Computed values

Formula; Case; Functional; Result
first transition state in the aqueous cleavage of the Ga-O bond of Ga(OH)2(H2O)-OSi(OH)3 (a cluster model of a silicate of Ga) by HF; "3 further explicit waters, etchant at 1 mol/L, a path on which the metal first binds the new group; at this point: Ga-F forms"; B3LYP-D4/C-PCM; "gallium–oxygen separation along the bond to the leaving group 1.820 Å; absolute value of the imaginary frequency 96 cm-1; d(Ga–F) of the forming bond 2.750 Å; forming bond–leaving group bond angle 86 deg"
gas-phase reaction Ga(C₂H₅)₂(CH₃O) + CH₃OH → Ga(C₂H₅)(CH₃O)₂ + C₂H₆; -; ωB97X-D3(BJ); "r(Ga–O) for the bond formed in the first product 1.79 Å; Mayer bond order of the first product's new gallium–oxygen bond 1.04; net atomic charge of Ga in the first product by Hirshfeld partitioning 0.60 e; length of the new hydrogen–carbon bond in the second reaction product 1.10 Å; Mayer bond order of the second product's new hydrogen–carbon bond 0.98"